{"compound": "HfO2", "space_group": "Pca21", "system": "titanium dopant on a hafnium site, charge -1, spin 1/2, about C1 symmetry, nucleus: O with 3 Hf at 2.09 to 2.20 Å and 1 Ti at 2.18 Å, 2.18 Å from the atom with the most spin", "method": "r2SCAN on HSE06 geometries", "remark": "the electron may be partly the host's own; in a test radical the isotropic part was over 25% off the all-electron value", "isotropic ¹⁷O HFCC [MHz]": -0.13, "axial component of the ¹⁷O hyperfine tensor, (A∥ − A_iso)/2 [MHz]": -2.26}